Within r²SCAN+D4, Si(NH3)H3I (Pmn21) is found to have a formation energy of -0.31 eV/atom.

LiScSiO4 (I-4) was studied in r2SCAN, where its formation energy equals -3.03 eV/atom.